Calculated properties

gaseous iPr-amd, name: the neutral radical of the N,N'-diisopropylacetamidinato ligand by G0W0@ωB97X-D3(BJ)//ωB97X-D3(BJ) (remark: not checked against measurements) -> binding energy of occupied level 1 (counted from the highest, with levels of like energy grouped) 9.1 eV, binding energy of occupied level 2 (counted from the highest, with levels of like energy grouped) 9.4 eV, binding energy of occupied level 3 (counted from the highest, with levels of like energy grouped) 9.7 eV, binding energy of occupied level 4 (counted from the highest, with levels of like energy grouped) 10.1 eV, binding energy of occupied level 5 (counted from the highest, with levels of like energy grouped) 10.6 eV, binding energy of occupied level 6 (counted from the highest, with levels of like energy grouped) 11.3 eV
thermal ALD of RuAl on Al/Ru-terminated RuAl(110) from RuCp2, then Al(CH3CH(CH2)CH3)3, doses: 10 Pa for 2 s then 100 Pa for 10 s, with 5 s purges by a mean-field microkinetic model on r2SCAN+rVV10//rev-vdW-DF2 (worse than guessing on published processes) (remark: this model missed its lab check; the model has no sink for the precursor's carbon, so any that stays limits growth; the slab's lower magnetic state isn't used; no growth of RuAl, with solid C favoured; that may be false, as this functional puts deposition too far uphill) -> net Al growth per cycle (400 °C) 0.00 atoms/nm², net Ru growth per cycle (400 °C) 0.00 atoms/nm²
5-coordinated surface site of CrF<sub>3</sub> (01-12), reaction Cr* + 3 F* + HCl(g) → Cr vacancy + CrF2Cl(g) + HF(g) at a top Cr atom (originally bonded to 5 F), cell area 1.27 nm² by rev-vdW-DF2//r2SCAN+rVV10 (remark: r2SCAN+rVV10 missed its lab check on which materials etch; includes a rearrangement of the surface; its electronic state is in doubt) -> overall reaction energy per atom removed 4.64 eV
hafnon (hafnium(IV) silicate), Co dopant on a Hf site, charge -1, spin 2, about C2v symmetry, nucleus: Si with 4 O at 1.63 to 1.64 Å, 3.61 Å from the atom with the most spin, mean of 2 alike by DD-PBE0 on HSE06 geometries (remark: the isotropic part lacks core polarization) -> isotropic ²⁹Si hyperfine coupling a -3.34 MHz, axial ²⁹Si hyperfine coupling b (A∥ = a + 2b) -0.79 MHz
gas-phase conversion of WCl<sub>6</sub> to W(CH<sub>3</sub>CH<sub>2</sub>O)Cl<sub>5</sub> via protonolysis by CH<sub>3</sub>CH<sub>2</sub>OH with release of HCl by transition-state theory with Eckart tunneling on ωB97M-V//ωB97X-D3(BJ) (ωB97X-V for some structures) (remark: this method missed its lab check on rates; part of the path wasn't followed, so the barrier may be higher) -> log10 of the rate constant in cm³ molecule⁻¹ s⁻¹ (100 °C, high-pressure limit) -22.4, log10 of the rate constant in cm³ molecule⁻¹ s⁻¹ (200 °C, high-pressure limit) -20.7, log10 of the rate constant in cm³ molecule⁻¹ s⁻¹ (300 °C, high-pressure limit) -19.5, log10 of the rate constant in cm³ molecule⁻¹ s⁻¹ (400 °C, high-pressure limit) -18.6
ferroelectric orthorhombic hafnium(IV) oxide, complex formed by an O interstitial and a Si dopant on a Hf site, charge +1, spin 1/2, about C1 symmetry, nucleus: O with 1 O at 1.31 Å and 2 Hf at 2.25 to 2.26 Å, 1.31 Å from the atom with the most spin by r2SCAN on HSE06 geometries (remark: the electron may be partly the host's own; in a test radical the isotropic part was over 25% off the all-electron value) -> isotropic ¹⁷O hyperfine coupling a -36.2 MHz, axial ¹⁷O hyperfine coupling b (A∥ = a + 2b) -50.5 MHz
the reaction SiH2Cl2* → SiHCl2* + H* on Si-terminated IrSi(011) (axes b < a < c) precovered with 8.9 Cl per nm², 1.57 nm² cell by harmonic transition-state theory on optB88-vdW//rev-vdW-DF2 (remark: the same calculation in rev-vdW-DF2 missed its lab check on clean surfaces' barriers; the layer rearranges into a higher form than its reference, and a lower one may exist; an adsorbed state may be short-lived) -> log10 of the backward rate constant in s⁻¹ (300 °C, per site at unit coverages) 0.2
amorphous InGaZnO_x (In/Ga/Zn molar ratio 4/1/1), O atom (of a hydroxyl; neighbours In at 2.09 Å (which has 6 O), In at 2.19 Å (5 O); H at 0.976 Å; 0.98 Å from the defect) at interstitial H (charge +1; as a hydroxyl; nearest metals Zn at 2.5 Å, In at 2.6 Å, In at 2.6 Å, In at 3.3 Å and Zn at 3.4 Å) by LAK ΔSCF on r2SCAN geometries (remark: a learned potential made the glass; without the cell's charged background, about 0.2 eV higher per unit of positive charge) -> core-level O 1s binding-energy shift (relative to its element's mean in the defect-free film) 0.95 eV
MgZnSe<sub>2</sub> (No. 115), Au dopant on a Mg site, ordered alloy by DD-RSH-CAM -> distance from the Au atom to its nearest neighbour, Se (charge +1) 2.52 Å, displacement of the Au atom from the lattice site (charge +1) 0.04 Å
CHOH* dissociation into CH* and OH* on Ir(111) with 5.8 preadsorbed CH<sub>3</sub>C per nm², A = 1.03 nm² by optB88-vdW//rev-vdW-DF2 (remark: not checked against measurements) -> reaction energy (each species adsorbed separately) -0.15 eV
amorphous In-Ga-Zn oxide (In:Ga:Zn = 1:2:1), Zn atom (bonded to 5 O; to 6 O without the defect; 2.64 Å from the defect) at an O vacancy holding one H (charge +1; as H on metal; the missing O was bonded to 2 Ga and 1 Zn; nearest metals Ga at 1.6 Å, Zn at 2.6 Å, Ga at 2.7 Å, Ga at 2.9 Å and Ga at 3.1 Å) by r2SCAN meta-GGA (remark: not checked against measurements; a learned potential made the glass; without the cell's charged background, about 0.2 eV higher per unit of positive charge; with the core hole its sign may differ) -> initial-state Zn 1s binding-energy shift (relative to its element's mean in the defect-free film) 0.10 eV, initial-state Zn 1s binding-energy shift (relative to the same atom without the defect) 0.09 eV
cubic yttrium sesquioxide, complex formed by a F dopant on an O site and a F dopant on an O site, charge 0, atom: F with 4 Y at 2.28 to 2.56 Å, 1 F at 2.48 Å and 3 O at 2.77 to 2.88 Å, part of the defect by r2SCAN ΔSCF (remark: such values missed their lab check, which had only other elements) -> core-level F 1s binding-energy shift (relative to F on O's site at charge +1) -0.53 eV, initial-state part of the F 1s shift (relative to F on O's site at charge +1) -0.54 eV, final-state (screening) part of the F 1s shift (relative to F on O's site at charge +1) 0.01 eV